Calculated properties

trigonal WAlSi (#153); r²SCAN; heat of formation: -0.25 eV per atom
tetragonal LiAcPd₂Ge (#119); r²SCAN; heat of formation: -0.74 eV per atom
orthorhombic K₂Li₂SnTe₄ (#42); r²SCAN+rVV10; heat of formation: -0.94 eV per atom
monoclinic Rh₂GeSi (#11); r²SCAN; heat of formation: -0.70 eV per atom
Ba6AgZn5 (Cmmm); r²SCAN; heat of formation: -0.17 eV per atom
monoclinic Hf₄Ti₂C₃S₃ (#15); r²SCAN; heat of formation: -1.45 eV per atom
trigonal Rb₃As₂Br₆Cl₃ (#164); r²SCAN+rVV10; heat of formation: -1.30 eV per atom
Pd2BiTe (P-6m2); r²SCAN; heat of formation: -0.35 eV per atom
orthorhombic MgRuPtSn (#47); r²SCAN; heat of formation: -0.46 eV per atom
Ba2Pd4Al3 (Cmce); r²SCAN; heat of formation: -0.63 eV per atom
triclinic C₁₂H₁₅N₃O (#2); r²SCAN+rVV10; heat of formation: -0.13 eV per atom
monoclinic SrLa₈Co₂ (#12); r²SCAN; heat of formation: 0.04 eV per atom
tetragonal TiV₅Sb₂ (#115); r²SCAN; heat of formation: -0.28 eV per atom
orthorhombic CdIn₂Cl₄ (#55); r²SCAN+rVV10; heat of formation: -1.19 eV per atom
monoclinic CrP₂S₇ (#5); r²SCAN+rVV10; heat of formation: -0.37 eV per atom
monoclinic GaZrBr₇ (#7); r²SCAN+rVV10; heat of formation: -1.25 eV per atom